Computed values

| Crystal | Symmetry | Theory | Bulk modulus B [GPa] |
|---|---|---|---|
| RbKScSbTe4 | P2/m | GGA-PBEsol | 31 |